First-principles data

Formula & Symmetry & Case & Method & Remark & Result \\
\hline
Ta3W2Mo3 & R-3m & neutral Ta vacancy, 32-atom cell & r2SCAN meta-GGA & - & avg. 1NN radial relaxation around the defect (+ outward, − inward) -0.053 Å; max. displacement of host atoms 0.058 Å \\
TaCo2Ga & Fm-3m & - & PBEsol+DMFT & - & highest long-lived on-site d-electron moment in the paramagnetic (PM) phase 0.477 μ_B; maximum instantaneous local moment of a d shell 1.452 μ_B; m*/m_band 1.848 \\
hexagonal ordered Mg₂PdGa₀.₅Al₀.₅ & P-6m2, hexagonal & (11-20) slab, 10.9 Å film & BEEF-vdW & doubtful: it includes the strain energy of another functional's geometry & γ_surf 1.07 J/m2 \\
yttrium monoaluminate perovskite & - & Ta_Y, 1 in 8 & DFT-LDA & - & calculated largest spacing between adjacent energy levels near the Fermi level 4.191 eV; calculated HOMO-LUMO energy gap ΔEHL 0.415 eV \\
Y2FeNiGe4 & Amm2 & (010) surface, 10.2 Å film & HSE06 hybrid DFT & doubtful: the cells may differ in a second way, such as a distortion that only some of them made, so their differences needn't come from the stated change & electron work function 4.14 eV \\
monoclinic Pb₃S₂Te & C2/c, monoclinic & (010) slab, 19.5 Å film & HSE06 hybrid DFT & - & calculated minimum vertical band gap 0.786 eV \\
monoclinic Mg₈SrZn₄ & C2/m, monoclinic & V_Zn (q = 0), 26-atom cell & r2SCAN meta-GGA & - & avg. 1NN radial relaxation around the defect (+ outward, − inward) 0.011 Å; max. displacement of host atoms 0.061 Å \\
hexagonal ordered Ba₀.₅Sr₀.₅O & P-6m2, hexagonal & (11-20) slab, 5.5 Å film & MACE-MPA-0 (machine-learned potential) & - & γ_surf 0.76 J/m2 \\
orthorhombic AgBaSSe₂Y & Cmcm, orthorhombic & Y_Ba (q = 0), 36-atom cell, from the pure elements & r2SCAN meta-GGA & - & defect formation energy 2.37 eV \\
stannite-type Cu₂HgSiTe₄ & - & Pt_Hg, 1 in 4 & r2SCAN meta-GGA & - & cell length a 6.124 Å; lattice parameter c 11.73 Å; average distance from the dopant site to its 4 nearest neighbors 2.631 Å; change in cell volume per atom -1.852 % \\
cubic Cu₄MgSc & F-43m, cubic & Ag_Mg, 25% Ag & r2SCAN meta-GGA & - & cell length a 6.983 Å; average distance from the dopant site to its 16 nearest neighbors 2.916 Å; change in cell volume per atom -0.819 % \\
Pd₃Te & - & (110)-cut slab, about 14 Å thick, with Zr for the outermost Pd & HSE06 hybrid DFT & doubtful: the cells may differ in a second way, such as a distortion that only some of them made, so their differences needn't come from the stated change & electronic density of states near the Fermi level (within about 0.2 eV) 0.371 states/eV per atom \\